{"formula": "a-SiO2 (free OH termination) + 0.7 HF(ads)/nm² in a rearranged geometry", "case": "surface unit cell of 1.45 nm²", "xc": "r2SCAN+rVV10", "remark": "a rebuilt layer, which a real surface needn't reach; from a provisional projection; one patch of a glass that a learned potential made", "average ICOHP of the H-O bonds for added H coordinated to 1 O [eV]": -9.37, "ICOBI-derived mean bond order of H–O bonds formed by added H having 1 O in the first coordination shell": 0.76}
{"formula": "pristine Cu2O(111) after adsorption of 2.4 HBr/nm²", "case": "surface unit cell of 1.24 nm²", "xc": "r2SCAN+rVV10", "remark": "a rebuilt layer, which a real surface needn't reach; from a provisional projection", "average ICOHP of the H-O bonds for added H coordinated to 1 O [eV]": -9.24, "ICOBI-derived mean bond order of H–O bonds formed by added H having 1 O in the first coordination shell": 0.75}